Simulation summary

compound & space group & case & method & remark & result \\
\hline
Na2BaSrB2O6 & Cm & -2% biaxial strain in the (100) plane & PET-OMAD-S (machine-learned potential) & - & strain energy per atom 4.635 meV atom⁻¹; average in-plane stress (tensile positive) -2.935 GPa \\
zirconium niobium cobalt silicide (ZrNbCoSi$_{2}$) & I$\bar{4}$m2, no. 119 & - & PBEsol+SOC & - & net magnetic moment μ 0.32 μ_B/atom \\
TlTaF8 & Amm2 & - & r²SCAN & doubtful & directional harmonic mean hole mass ⟨1/m$_{h}$*⟩⁻¹ 0.887 m₀ \\
aluminum silicide (Al$_{6}$Si$_{5}$) & R$\bar{3}$c, no. 167 & [0001] axis strained by +2%, remaining dimensions unchanged & MVS & - & calculated bandgap energy 0.83 eV \\
InSO3H & P-1, triclinic & - & r²SCAN & - & mass density 4.279 g/cc; mean nearest-neighbour (NN) spacing 1.639 angstrom; unit-cell edge length a 3.775 angstrom; cell length b 6.435 angstrom; lattice constant c 6.447 angstrom; mean distance d$_{avg}$ of the 3 nearest atoms from the S site 1.546 angstrom \\
gallium sulfide (GaS) & R$\bar{3}$m, no. 166 & - & r2SCAN+rVV10 & doubtful & average electron effective mass 0.54 m₀ \\
SrCa3Pt2Pd & R3m & R3m order with 25% unlike pairs & r²SCAN & - & cell volume per atom 25.0 A^3/atom \\
PbSn$_{2}$Se$_{2}$Te & P3m1, no. 156 & - & r²SCAN & - & unit-cell edge length a 4.377 angstrom; mass density 6.814 g/cc \\
Rb$_{2}$GeSe$_{2}$O$_{8}$ & R$\bar{3}$m, no. 166 & - & DSH & - & calculated bandgap energy 6.09 eV \\
Cu$_{3}$SbS$_{4}$ & P$\bar{4}$3m, no. 215 & ε$_{biax}$ = -2% in the (110) plane & r²SCAN & doubtful: the cells may differ in a second way, such as a distortion that only some of them made, so their differences needn't come from the stated change & shortest S nearest-neighbour distance 2.385 angstrom \\
FeCo2Ni9 & P4/mmm & - & LDA & - & elastic stiffness c13 206.6 GPa; elastic stiffness c33 347.4 GPa; elastic stiffness c44 160.7 GPa; largest single-site spin moment (m$_{max}$) 2.683 μ_B; spin-orbit-induced magnetic anisotropy energy (positive for an easy axis) -0.020 meV atom⁻¹; E$_{MCA}$/V (easy axis positive) -0.322 MJ/m³ \\
Co5Pd & P-3m1 & - & LAK & - & net magnetic moment μ 1.64 μ_B/atom \\
Pb2ZnMoO6 & I4/m & - & r²SCAN & - & formation enthalpy -1.72 eV per atom \\
lead scandium bismuth oxide (Pb$_{2}$ScBiO$_{6}$) & R$\bar{3}$, no. 148 & - & TPSS & - & average electron effective mass 0.57 m₀ \\
AlB4N3P2 & Fmm2 & - & LDA & - & calculated smallest direct gap 1.035 eV \\
Ni2MoTe6 & C2/m & - & r2SCAN+rVV10 & not the ground state & mean distance d$_{avg}$ of the 8 nearest atoms from the Ni site 2.899 angstrom \\